{"formula": "gaseous IrH(chd)", "case": "name: (1,3-cyclohexadiene)hydridoiridium", "xc": "ωB97X-D3(BJ)", "center–ligand internuclear distance R(Ir–H) [Å]": 1.655, "shortest centre–ligand Ir–C bond distance [Å]": 2.034, "maximum centre-to-ligand Ir–C distance [Å]": 2.169, "H-Ir-chd angle [degrees]": 147}
{"formula": "gaseous IrHF2", "case": "name: difluorohydridoiridium", "xc": "ωB97X-D3(BJ)", "Ir–H separation [Å]": 1.546, "center–ligand internuclear distance R(Ir–F) [Å]": 1.840, "bond angle ∠(F–Ir–F) [deg]": 170, "bond angle ∠(F–Ir–H) [deg]": 95}
{"formula": "gaseous IrH(CO)3", "case": "name: tricarbonylhydridoiridium", "xc": "ωB97X-D3(BJ)", "Ir–H separation [Å]": 1.648, "center–ligand internuclear distance R(Ir–C) [Å]": 1.931, "smallest C–Ir–C valence angle [deg]": 97, "max. bond angle C-Ir-C [deg]": 167, "narrowest C–Ir–H angle [deg]": 83, "widest angle at iridium between Ir–C and Ir–H bonds [deg]": 180}
{"formula": "ligand-exchange pathway from Ir(CH2CHCH2)(CO)3 + BH3 to IrH(CO)3 + BH2CH2CHCH2 in the gas phase", "xc": "ωB97X-D3(BJ)", "distance between the newly bonded Ir and H atoms in the first product [Å]": 1.65, "Mayer bond order (MBO) of the newly formed Ir–H bond in the first product": 0.78, "Hirshfeld partial charge on the Ir atom of the first product [e]": -0.10, "length of the newly formed B–C bond in the second product [Å]": 1.57, "Mayer bond order of the second product's new boron–carbon bond": 1.07, "Hirshfeld charge at the B center of the second product [e]": 0.10}
{"formula": "ligand-exchange pathway from IrCl(CO)3 + AlH3 to IrH(CO)3 + AlH2Cl in the gas phase", "xc": "ωB97X-D3(BJ)", "distance between the newly bonded Ir and H atoms in the first product [Å]": 1.65, "Mayer bond order (MBO) of the newly formed Ir–H bond in the first product": 0.78, "Hirshfeld partial charge on the Ir atom of the first product [e]": -0.10, "length of the newly formed Al–Cl bond in the second product [Å]": 2.10, "Mayer bond order of the second product's new aluminum–chlorine bond": 1.18, "Hirshfeld charge at the Al center of the second product [e]": 0.52}